diamond cubic silicon, substitutional aluminum dopant adjacent to a substitutional aluminum dopant, charge -1, spin 1/2, about D3d symmetry, nucleus: Si with 4 Si at 2.36 Å, 4.37 Å from the atom with the most spin, mean of 6 alike by PBEsol on HSE06 geometries => spin density integrated over the atom's Voronoi cell 0.001 electrons
3C-silicon carbide (space group F-43m, cubic), vacancy on the silicon sublattice, 3C polytype, charge -1, spin 3/2, about Td symmetry, nucleus: Si with 4 C at 1.88 to 1.89 Å, 3.58 Å from the atom with the most spin, mean of 6 alike by DD-PBE0 on HSE06 geometries => spin density integrated over the atom's Voronoi cell 0.001 electrons
monoclinic hafnium oxide, tin dopant on a hafnium site adjacent to a hydrogen interstitial, charge 0, spin 1/2, about C1 symmetry, nucleus: Sn with 6 O at 2.05 to 2.34 Å, part of the defect and with the most spin by r2SCAN on HSE06 geometries (remark: this charge is never the stable one) => spin density integrated over the atom's Voronoi cell 0.400 electrons
quartz (silica) (space group P3_221, trigonal), carbon dopant on an oxygen site adjacent to a tin dopant on a silicon site, charge +1, spin 1/2, about C1 symmetry, nucleus: Si with 4 O at 1.59 to 1.70 Å, 2.93 Å from the atom with the most spin by DD-PBE0 on HSE06 geometries (remark: this charge is never the stable one) => spin density integrated over the atom's Voronoi cell 0.007 electrons
beta-silicon nitride, antisite nitrogen on the silicon sublattice, charge 0, spin 1/2, about C1 symmetry, nucleus: Si with 4 N at 1.71 to 1.83 Å, 3.0 Å from the atom with the most spin by DD-PBE0 on HSE06 geometries => spin density integrated over the atom's Voronoi cell 0.007 electrons
zincblende Si0.5Ge0.5 (space group F-43m, cubic), hydrogen interstitial, an ordered alloy, charge 0, spin 1/2, about C3v symmetry, nucleus: Ge with 4 Si at 2.38 to 2.41 Å and 1 H at 2.69 Å, 3.86 Å from the atom with the most spin, mean of 3 alike by DD-PBE0 on HSE06 geometries (remark: this charge is never the stable one; probably depends on the cell's size; sensitive to the k-mesh) => spin density integrated over the atom's Voronoi cell 0.017 electrons
sinoite (disilicon dinitride oxide), phosphorus dopant on a silicon site adjacent to a hydrogen interstitial, charge +1, spin 1/2, about C1 symmetry, nucleus: Si with 1 O at 1.62 Å and 3 N at 1.72 to 1.74 Å, 2.82 Å from the atom with the most spin by HSE (remark: this charge is never the stable one) => spin density integrated over the atom's Voronoi cell -0.001 electrons, net p-electron spin within the atom's projector augmented-wave sphere -0.001 electrons, d-projected spin magnetization within the atom's PAW sphere -0.001 electrons